Simulation summary

compound & space group & system & method & remark & result \\
\hline
FeAl & Pm-3m & slip by [001] on (100) & r2SCAN & not checked against measurements & unstable stacking-fault energy, relaxed only along the normal 2448 mJ/m²; fractional slip displacement at the energy maximum, relaxed only along the plane normal 0.5; theoretical shear strength from the maximum slope of the γ-surface slip path, with relaxation only perpendicular to the slip plane 28.43 GPa \\
one F atom replacing one O atom in amorphous In-Ga-Zn oxide (In:Ga:Zn atomic ratio 1:3:2) & - & charge +1, as a fluoride ion, with F bonded to Ga at 2.06 Å, Zn at 2.12 Å, Zn at 2.17 Å, Zn at 2.43 Å & r2SCAN & a learned potential made the glass & harmonic frequency of the defect's highest localized mode with the host clamped 350 cm⁻¹; Bader charge q_Bader of that F -0.81 e \\
a-InGaZnO (In:Ga:Zn = 5:1:6) & - & O atom (of a hydroxyl; neighbours In at 2.14 Å (which has 5 O), In at 2.20 Å (6 O), Zn at 2.47 Å (5 O); H at 0.994 Å; 0.99 Å from the defect) at interstitial H (charge +1; as a hydroxyl; nearest metals In at 2.5 Å, In at 2.7 Å, In at 2.7 Å, Zn at 2.8 Å and Zn at 3.0 Å) & LAK with a full core hole on r2SCAN geometries & such values missed their lab check; a learned potential made the glass & shift in the O K-edge absorption threshold with respect to the same atom without the defect 1.76 eV; defect-induced shift of the same atom's O K-edge absorption centroid 1.40 eV \\
amorphous In-Ga-Zn oxide (In:Ga:Zn = 1:1:2) & - & hydroxyl's O at interstitial H (charge +1) & LAK with a full core hole on r2SCAN geometries & such values missed their lab check; a learned potential made the glass; some sites include a lasting rearrangement of the glass & mean E_onset at the O K edge (3 sites bonded to 1 In + 2 Zn, threshold 0.25 Mb, broadening 1 eV, calibrated to expt. ZnO peak) 533.57 eV; O K-edge NEXAFS centroid position (528 to 548 eV, broadened by 1 eV, energy axis calibrated on the experimental ZnO peak, mean of 16 absorbing sites) 539.29 eV; O K-edge absorption centroid (528–548 eV, 1 eV broadening, calibrated to the measured ZnO peak, minimum over 16 sites) 539.02 eV; max E_centroid across 16 sites for O K-edge XAS (528–548 eV, 1 eV broadening, calibrated on the measured ZnO peak) 539.69 eV; O K-edge centroid scatter (1σ, 16 sites) 0.21 eV; centroid of the O K-edge X-ray absorption spectrum from 528 to 548 eV, broadened by 1 eV, aligned to the experimental peak of ZnO and averaged over the 3 O sites coordinated by 1 Ga and 1 Zn 539.34 eV \\
clean Cu(111) & - & Si atom (bonded to 2 H and 2 Cl, and to 2 Cu of the surface) of intact adsorbed SiH2Cl2, adsorbate coverage of 1.14 per nm² & PBEsol ΔSCF on r2SCAN+rVV10 geometries & not checked against measurements & Si 2p3/2 core-level shift (CLS) referenced to Si with 2 H and 2 Cl neighbors in the free SiH2Cl2 molecule, with the adsorbate-free substrate's work function added -2.47 eV \\
AlMe2Cl adsorbed on β-Si3N4(10-10) with 4.5 NH2 and 4.5 NH per nm² & - & coverage 0.76 per nm², intact & rev-vdW-DF2//r2SCAN+rVV10 & not checked against measurements; counts from the monomer, though the vapour can be largely dimers & adsorption energy (negative if bound) -1.81 eV \\
quartz (silicon(IV) oxide) & P3221, trigonal & As dopant on a Si site adjacent to an interstitial H atom, total magnetic moment 1 μB for q = -1 and 0 μB for q = -2, metastable configuration at q = -2 & HSE06 & it has rearranged away from the named sites; one charge is never the lowest (negative U); the pair isn't bound at some charges; such values missed their lab check & Franck–Condon shift dFC in charge state -1, from the geometry of charge state -2 1.73 eV; Franck–Condon shift dFC in charge state -2, from the geometry of charge state -1 1.29 eV \\
indium gallium zinc oxide (InGaZnO4) & P2/m, monoclinic & F dopant on an O site, Ga and Zn ordered in rows, charge +1, Cs symmetry, atom: the defect's F, with 1 Zn and 3 In as neighbours & HSE06 at r2SCAN's lattice & - & Einstein frequency along the stiffest axis (all other atoms fixed) 338 cm⁻¹ \\
Mo((CH3)3CN)2(N(CH3)2)2 adsorbed on Mo(111) & - & - & r2SCAN+rVV10//rev-vdW-DF2 & the same calculation in rev-vdW-DF2 missed its lab check; some starts fell apart, so it may be short-lived & adsorption energy E_ads (negative = bound) -5.59 eV; ΔE_form (ref. Mo(s), CH4(g), NH3(g), H2(g)) 6.41 eV \\
isolated Co adatom on Co(0001) with 0.25 ML of Cu substituted into the surface layer & - & - & transition-state theory on r2SCAN+rVV10 with RPBE's prefactor & not checked against measurements; the added element's arrangement is assumed & hopping rate per path in the easiest direction at 25 °C 29000 s⁻¹; hopping rate per path in the easiest direction at 100 °C 1.2e+06 s⁻¹; hopping rate per path in the easiest direction at 250 °C 7.8e+07 s⁻¹; hopping rate per path in the easiest direction at 400 °C 8e+08 s⁻¹ \\
amorphous HfO2 surface bearing 6.7 OH groups per nm² & - & reaction O-H* + Hf(NEtMe)4 → O-Hf(NEtMe)3* + HNEtMe (Hf(NEtMe)4 = tetrakis(ethylmethylamido)hafnium) at a full inhibitor layer of bis(dimethylamino)dimethylsilane (bound by SiMe2(NMe2)2 + H* → SiC4H12N* + C2H7N; 1.7 per nm²), less one molecule per cell,, lateral cell area: 1.19 nm² & rev-vdW-DF2//r2SCAN+rVV10 & not checked against measurements; crowded by its periodic images; one patch of a glass that a learned potential made; other bonds change too & activation barrier relative to the adsorbed state 0.21 eV \\
gaseous SnHBr2 & - & name: dibromohydridotin & ωB97M-V//ωB97X-D3(BJ) & - & Sn-centred 5p character of the orbital holding the additional electron in the structurally relaxed anion 36 %; Br-centred 4p character of the orbital holding the additional electron in the structurally relaxed anion 27 %; Sn-centred 5s character of the orbital holding the additional electron in the structurally relaxed anion 22 %; H-centred 1s character of the orbital holding the additional electron in the structurally relaxed anion 13 %; √⟨r²⟩ of the excess-electron orbital at the anion's equilibrium structure 2.2 Å \\
bare Ir(111) following chlorine adsorption, 1.3 × 10¹⁴ cm⁻² Cl added & - & reaction HCl(g) → Cl(surface) + 1/2 H2(g), lateral cell area of 0.76 nm² & r2SCAN+rVV10 & this method missed its lab check & average reaction energy from zero to this coverage -1.11 eV \\
TiBr4 on fluorinated α-Al2O3(0001) with 15.3 bridging F/nm² & - & molecularly adsorbed at 0.73 per nm² & r2SCAN+rVV10 & - & net charge of the adsorbed species by Bader partitioning 0.04 e; adsorption-induced vacuum level shift 0.03 eV \\
lithium–neon neutral-atom pair in isolation & - & unrestricted formalism, lowest electronic state obtained & scalar-relativistic r2SCAN & - & expectation value of the total spin-squared operator S² at r = 0.05 Å 0.77; expectation value of the total spin-squared operator S² at r = 0.07 Å 0.77; expectation value of the total spin-squared operator S² at r = 0.1 Å 0.76; expectation value of the total spin-squared operator S² at r = 0.125 Å 0.75; expectation value of the total spin-squared operator S² at r = 0.15 Å 0.75; expectation value of the total spin-squared operator S² at r = 0.2 Å 0.75 \\
In in place of one Si atom in the top plane of the Ru/Si-terminated CsCl-type RuSi(110) surface & - & - & rev-vdW-DF2 & - & In z-coordinate relative to the top atoms of the clean slab (positive towards vacuum) 0.74 Å; off-center displacement of In 0.74 Å; shortest d(In–Ru) 2.78 Å; shortest d(In–Si) 2.98 Å; Bader charge of the indium atom 0.42 e; largest shift in a host atom's position 0.10 Å \\